- ScCuSe$_{2}$, (110) film, about 11 Å thick (on the ordered crystal's own axes), with Te for the outermost Se: HSE06 computed band gap 1.5 eV
- (010)-oriented CrNiP surface (Pnma, #62), 5.2 Å film: HSE06 (remark: not the ground state) computed band gap 0.0 eV
- (11$\bar{2}$0)-oriented Hf$_{4}$C$_{2}$AsTe surface (P$\bar{6}$m2, #187), 8.6 Å film: rev-vdW-DF2 computed band gap 0.0 eV
- (11$\bar{2}$0)-oriented TiNiAl$_{2}$ surface (P3m1, #156), 8.4 Å film: HSE06 computed band gap 0.0 eV
- Zr3SSe5 (P31m), sheet, 2 layers: r²SCAN-L computed band gap 0.8 eV
- Ca3Zn2Ge4 (C2/m), (010) surface, 8.4 Å film: vdW-DF3-opt1 computed band gap 0.0 eV
- Ca2AlTaO6 (P21/c), (010) surface, 10.8 Å film: HSE06 computed band gap 4.9 eV
- (010)-oriented Cs$_{2}$AgCl$_{7}$ surface (I4/mmm, #139), 3.8 Å film: HSE06 computed band gap 1.6 eV